Computed values

HSE06 gives a single Au adatom on a free-standing 2H-WSe$_2$ monolayer biaxially strained by −2% (compressive) (remark: not checked against measurements) a neutral-state formation energy with face-centred cubic gold as the reference phase of 2.51 eV.